Formula  System  Functional  Remark  Enthalpy at 298 K relative to the separated reactants [kJ/mol]
the product complex of the gas-phase protolysis Rh(CH2CHCH2)3 + CH3SH → Rh(CH2CHCH2)2(CH3S) + CH3CHCH2  singlet  PW6B95-D3(BJ)//ωB97X-D3(BJ)  not checked against measurements  -63.4
the reactant complex of the gas-phase oxidative addition Ir(hfac)(CO) + H2O → IrH(hfac)(OH)(CO)  singlet; hfac: hexafluoroacetylacetonate  ωB97M-V//ωB97X-D3(BJ)  not checked against measurements  -138.4
the reactant complex of the gas-phase ligand exchange SiF2(CH3)2 + Al(CH3)3 → SiF(CH3)3 + Al(CH3)2F  singlet  PW6B95-D3(BJ)//ωB97X-D3(BJ)  not checked against measurements  -41.9
pre-reaction complex of the gas-phase silylation YCl3 + SiHCl3 → Y(SiCl3)Cl2 + HCl  spin singlet  ωB97M-V//ωB97X-D3(BJ)  not checked against measurements  -59.3
product complex of the gas-phase protolysis Ru(CH3)Cp(CO)2 + HI → Ru(CH3)I(CO)2 + CpH  spin singlet  ωB97M-V//ωB97X-D3(BJ)  not checked against measurements  6.9
reactant complex of the gas-phase abstraction Ru(C2H5)Cp(CO)2 + F → Ru(CH3CH)Cp(CO)2 + HF  doublet spin state  r²SCAN-D4//ωB97X-D3(BJ)  not checked against measurements  -190.7
product adduct in the gas-phase ligand-exchange reaction of TaH(CH3O)4 with SiH4 to give TaH2(CH3O)3 and SiH3OCH3  spin singlet  ωB97M-V//ωB97X-D3(BJ)  not checked against measurements  7.6
product adduct in the gas-phase ligand-exchange reaction of GeCl4 with Ga(CH3)3 to give GeCl3CH3 and Ga(CH3)2Cl  spin singlet  PBE0-D3(BJ)//ωB97X-D3(BJ)  not checked against measurements  -132.5
the reactant complex of the gas-phase oxidative addition IrCl(CO)2 + CH3OH → IrH(CH3O)Cl(CO)2  singlet  r²SCAN-D4//ωB97X-D3(BJ)  not checked against measurements  -117.2
reactant complex of the gas-phase oxidative addition Cu(hfac) + SiH2Cl2 → CuH(SiHCl2)(hfac)  singlet; hfac: hexafluoroacetylacetonate  ωB97M-V//ωB97X-D3(BJ)  not checked against measurements  -67.4
MoO2F2···SiCl3 pre-reaction complex for gas-phase abstraction leading to MoO2F + SiCl3F  doublet spin state  r²SCAN-D4//ωB97X-D3(BJ)  not checked against measurements  -14.0
reactant complex of the gas-phase ligand exchange Ti(N(CH3)2)4 + Al(CH3)2Cl → Ti(N(CH3)2)3Cl + Al(N(CH3)2)(CH3)2  spin singlet  PBE0-D3(BJ)//ωB97X-D3(BJ)  not checked against measurements  -125.4
reactant complex of the gas-phase protolysis MoH2(EtCp)2 + HI → MoH(EtCp)2I + H2  spin singlet  PW6B95-D3(BJ)//ωB97X-D3(BJ)  not checked against measurements  -34.3
encounter complex in the gas-phase protolytic reaction of NiCl2 with CH3CH2OH yielding Ni(CH3CH2O)Cl and HCl  triplet spin state  r²SCAN-D4//ωB97X-D3(BJ)  not checked against measurements  -96.3
product complex of the gas-phase abstraction Ti(N(CH3)2)2Cl2 + O → Ti(CH3NCH2)(N(CH3)2)Cl2 + OH  triplet spin state  PW6B95-D3(BJ)//ωB97X-D3(BJ)  not checked against measurements  -360.7
reactant-side complex (gas-phase ligand exchange, Sn(C2H5)2(CH3)2 + Zn(C2H5)2 → Sn(C2H5)3(CH3) + Zn(C2H5)(CH3))  spin singlet  ωB97M-V//ωB97X-D3(BJ)  not checked against measurements  -16.5
pre-reactive complex in the gas-phase insertion reaction of WCl5 with SiHCl to give W(SiHCl2)Cl4  doublet spin state  ωB97M-V//ωB97X-D3(BJ)  not checked against measurements; strong spin-orbit coupling is left out  -109.9
the product complex of the gas-phase ligand exchange RuOF4 + AlI3 → RuOF3I + AlFI2  singlet  PBE0-D3(BJ)//ωB97X-D3(BJ)  not checked against measurements  -204.2
reactant complex of the gas-phase protonolysis Cu(acac)2 + CH3CH(CH3)OH → Cu(CH3CH(CH3)O)(acac) + Hacac  doublet; Hacac: acetylacetone (enol), acac: acetylacetonate  r²SCAN-D4//ωB97X-D3(BJ)  not checked against measurements  -36.8
product complex of the gas-phase protonolysis RhF6 + (CH3)3CNH2 → Rh((CH3)3CNH)F5 + HF  spin quartet  ωB97M-V//ωB97X-D3(BJ)  not checked against measurements  -278.4
reactant-side complex (gas-phase ligand exchange, TiH2Br2 + AlH3 → TiH3Br + AlH2Br)  spin singlet  PW6B95-D3(BJ)//ωB97X-D3(BJ)  not checked against measurements  -162.3
reactant complex of the gas-phase reaction Hf(MeCp)2(CH3)2 + Si(OH)(CH3)(OSiH3)2 → Hf(OSi(CH3)(OSiH3)2)(MeCp)(CH3)2 + MeCpH  singlet; second reactant: a molecular model of a silanol beside a methyl; surface modeled: a low-k organosilicate; MeCpH: 1-methylcyclopentadiene  r²SCAN-D4//ωB97X-D3(BJ)  not checked against measurements  -25.8
product adduct in the gas-phase ligand-exchange reaction of InCl3 with BBr3 to give InBrCl2 and BBr2Cl  spin singlet  ωB97M-V//ωB97X-D3(BJ)  not checked against measurements  -62.1
post-reaction complex of the gas-phase protolysis CrO2Cl2 + N2H4 → CrO2(NH2NH)Cl + HCl  spin singlet  PBE0-D3(BJ)//ωB97X-D3(BJ)  not checked against measurements; spin-contaminated  -69.3